| Formula | Space group | System | Functional | Remark | Result |
|---|---|---|---|---|---|
| 3C-gallium(III) phosphide | - | pair made of Si incorporated on the Ga sublattice and Si incorporated on the Ga sublattice, charge +1, spin 1/2, about C2v symmetry, nucleus: P with 4 Ga at 2.34 to 2.36 Å, 5.9 Å from the atom with the most spin, mean of 2 alike | DD-PBE0 on HSE06 geometries | the isotropic part lacks core polarization | isotropic ³¹P hyperfine coupling constant 92.7 MHz; b(³¹P) (A∥ = a + 2b) 3.95 MHz |
| cyclo[CH₂CHCHCHCHCHCHCH]* on Rh(100) | - | - | rev-vdW-DF2 | - | net Bader charge of the adsorbate -0.20 e; work function change upon adsorption at one adsorbate per 1.16 nm² -0.98 eV; top harmonic vibrational frequency of the adsorbed species 3022 cm⁻¹ |
| a-GaZnO (Ga:Zn = 1:2) | - | O atom (neighbours Ga at 1.93 Å (which has 4 O), Zn at 1.95 Å (4 O), Zn at 2.00 Å (4 O), Zn at 2.11 Å (5 O); 1.43 Å from the defect) at an O vacancy (charge +2; the missing O was bonded to 1 Ga and 3 Zn; nearest metals Ga at 1.8 Å, Zn at 2.2 Å, Zn at 2.3 Å, Zn at 2.3 Å and Zn at 3.1 Å) | HSE06 ΔSCF on r2SCAN geometries | not checked against measurements; a learned potential made the glass; without the cell's charged background, about 0.2 eV higher per unit of positive charge | O 1s core-level shift (CLS) from the mean O binding energy in the pristine film 0.63 eV |
| a-InZnO (In:Zn = 5:1) | - | O atom (bonded to 3 In at 2.07 to 2.15 Å), defect-free, melt-quenched sample 6 | r2SCAN | such values missed their lab check; a learned potential made the glass | electric quadrupole coupling constant C_Q of the O-17 nucleus 4.10 MHz; η (EFG) 0.84 |
| initially bare Ge(100), with buckled dimers (p(2×2)), then modified (added HCl: 1.6 per nm²) | - | recoil ejection of H from the surface, kick along the outward normal to the H atom, which has 1 H-Ge bond to the surface and lies 0.51 Å below the highest atom, 1.28 nm² cell at 0 K | r2SCAN molecular dynamics | this method missed its lab check on differences between elements' cohesive energies; from the kinematics of one elastic head-on hit from behind, so not a sputtering threshold | min. He ion impact energy for threshold recoil 4.99 eV; min. Ne ion impact energy for threshold recoil 17.7 eV; min. Ar ion impact energy for threshold recoil 33.4 eV; min. Kr ion impact energy for threshold recoil 68.3 eV; min. Xe ion impact energy for threshold recoil 106 eV; electron energy E_e required to produce the threshold recoil in a head-on elastic collision 1.47 keV |
| amorphous mixed oxide of indium, gallium and zinc in the atomic proportions 5:1:6 | - | In atom (bonded to 6 O at 2.14 to 2.32 Å), defect-free, melt-quenched sample 5 | r2SCAN | such values missed their lab check, which had only other elements; a learned potential made the glass | C_Q (e²qQ/h) of ¹¹⁵In 162 MHz; η (EFG) 0.68 |
| diamond(111) surface, elsewhere covered by H | - | reaction F* + H* → HF(g) (recombinative desorption) at two neighbouring top atoms (C-F and C-H), in-plane supercell area of 0.88 nm² | r2SCAN+rVV10 | a structure isn't fully relaxed | change in outward dipole moment per cell from the pre-reaction to the post-reaction surface (any gaseous product removed) 0.03 e Å |
| ScF3(100) at its fivefold site | - | ligand transfer F* + SiCl3(CH3) → Cl* + SiFCl2(CH3), which hands Cl to a top Sc atom (originally bonded to 5 F), 1.62 nm² cell | HSE06-D3(BJ)//r2SCAN+rVV10 | not checked against measurements | ΔE of the deepest bound state found vs. the separated reactants -1.35 eV; ΔE (most strongly bound state found → separated products) 0.97 eV |
| tetragonal hafnium orthosilicate | I4₁/amd | pair made of F incorporated on the O sublattice and N incorporated on the O sublattice, charge -1, spin 1/2, about Cs symmetry, nucleus: Hf with 1 N at 2.08 Å, 6 O at 2.11 to 2.32 Å and 1 F at 2.29 Å, 3.37 Å from the atom with the most spin | HSE06 | this charge is never the stable one; the isotropic part lacks core polarization | ¹⁷⁷Hf principal hyperfine coupling constant (smallest in magnitude) 29.4 MHz; ¹⁷⁷Hf A-tensor eigenvalue of intermediate magnitude 29.9 MHz; largest-magnitude principal value of the ¹⁷⁷Hf hyperfine tensor 34.4 MHz |
| adsorbate-free W(110) | - | reaction Et* + H* → C2H6 (ligand's removal by adsorbed hydrogen; following C2H6 → Et* + H*), A = 1.13 nm² per surface cell | r2SCAN+rVV10 | not checked against measurements | activation barrier 1.66 eV; backward barrier from the adsorbed products 0.62 eV |
| amorphous SiO₂ with a surface OH density of 4.1 nm⁻² | - | reaction (O)2SiH(NMe2)* + H2O → (O)2SiH(OH)* + HNMe2 (co-reactant's ligand exchange; following O-H* + SiH(NMe2)3 → O-SiH(NMe2)2* + HNMe2 and then O-H* + O-SiH(NMe2)2* → (O)2SiH(NMe2)* + HNMe2; the grafted Si is bonded to two O of the surface), in-plane supercell area of 1.45 nm² | HSE06-D3(BJ)//r2SCAN+rVV10 | one patch of a glass that a learned potential made | calculated thin-slab band gap including surface states before the reaction 5.21 eV; vacuum-referenced highest occupied level of the unreacted slab -6.59 eV; vacuum-aligned lowest empty level of the slab before the surface reaction -1.38 eV; calculated band gap of the thin slab at the transition state (surface states included) 6.49 eV; calculated band gap of the thin slab after the reaction step (surface states included, any gas-phase product removed) 7.45 eV; vacuum-aligned highest occupied eigenvalue of the slab in the final state without any gas-phase product -9.33 eV |
| melt-quenched amorphous InGaZnO₄ (quench rate 3 K/ps) | - | In atom (bonded to 5 O; 3.82 Å from the defect) at an O vacancy (charge 0; the missing O was bonded to 2 In and 2 Zn; nearest metals In at 1.9 Å, In at 1.9 Å, Zn at 2.2 Å, Zn at 2.3 Å and Ga at 3.4 Å) | HSE06 on r2SCAN geometries | such values missed their lab check, which had only other elements; a learned potential made the glass | C_Q (e²qQ/h) of ¹¹⁵In -268 MHz |